Simulation summary

When a Ga atom (bonded to 4 O at 1.79 to 1.88 Å) in amorphous InGaZnO4 (a-InGaZnO4) (sample 5, generated by quenching, no defect introduced) is calculated with r2SCAN (remark: such values missed their lab check; a learned potential made the glass), the gallium-71 quadrupolar coupling C_Q is 19.0 MHz and the asymmetry parameter of the nuclear quadrupole interaction is 0.33.